Formula, System, Functional, Remark, Energy with the rutile phase taken as zero [meV per formula unit]
brookite TiO2 with 1 Be substituting for Ti and 1 O vacancy per 8 formula units, "lowest arrangement found, stress-free", r²SCAN+rVV10, this method missed its lab check; the brookite cell is partly reconstructed; these methods wrongly put other TiO2 phases below rutile; the brookite cell's phonons weren't tested, -14.2
anatase TiO2 with 1 Hf for Ti in 8 formula units, stress-free, r²SCAN+rVV10, this method missed its lab check; these methods wrongly put other TiO2 phases below rutile, -3.3
anatase TiO2 co-doped with 1 Pb on Ti and 2 F on O sites per 8 formula units, "lowest arrangement found, stress-free", GGA-PBEsol, the same calculation in r2SCAN+rVV10 missed its lab check; these methods wrongly put other TiO2 phases below rutile, -133.1
α-PbO2-structured TiO2 with 2 Ti replaced by V and 2 O replaced by N in a cell of 8 formula units, "lowest arrangement found, stress-free", r²SCAN+rVV10, this method missed its lab check; these methods wrongly put other TiO2 phases below rutile; the α-PbO2-type cell's phonons weren't tested, -13.1
α-PbO2-type TiO2 with 1 Ca for Ti and 1 O vacancy in 16 formula units, "lowest arrangement found, stress-free", DFT-LDA, the same calculation in r2SCAN+rVV10 missed its lab check; the rutile cell can't hold a distortion that may lower it; the α-PbO2-type cell is partly reconstructed; these methods wrongly put other TiO2 phases below rutile; the α-PbO2-type cell's phonons weren't tested, -52.3
"(Be, Ta) co-doped TiO2 in the α-PbO2 structure (1 Be and 2 Ta on Ti sites per 8 f.u.)", "lowest arrangement found, stress-free", GGA-PBEsol, the same calculation in r2SCAN+rVV10 missed its lab check; the rutile cell is partly reconstructed; the α-PbO2-type cell is partly reconstructed; these methods wrongly put other TiO2 phases below rutile; the α-PbO2-type cell's phonons weren't tested, 7.6
anatase TiO2 with 2 Er for Ti and 1 O vacancy in 16 formula units, "lowest arrangement found, stress-free", HSE06 on r²SCAN+rVV10 geometries, the same calculation in r2SCAN+rVV10 missed its lab check; the rutile cell can't hold a distortion that may lower it; the anatase cell is probably only metastable; these methods wrongly put other TiO2 phases below rutile, -78.5
anatase TiO2 co-doped with 1 Be on Ti and 2 F on O sites per 16 formula units, "lowest arrangement found, stress-free", r²SCAN+rVV10, this method missed its lab check; the rutile cell is partly reconstructed; the rutile cell can't hold a distortion that may lower it; these methods wrongly put other TiO2 phases below rutile, 22.8